{"formula": "LaZnF5", "sg": "C2/c", "case": "neutral La vacancy, 28-atom cell, from the pure elements", "xc": "MACE-MPA-0 (machine-learned potential)", "energy of formation [eV]": 17.66}
{"formula": "orthorhombic Ta2Ti3C5", "sg": "Immm, No. 71", "xc": "DFT (r2SCAN)", "lattice parameter a [Å]": 3.102, "unit cell dimension b [Å]": 4.387, "c lattice constant [Å]": 15.51, "density [g/cm³]": 8.901, "mean nearest-neighbor separation [Å]": 2.182, "separation of the closest pair of atoms [Å]": 2.166}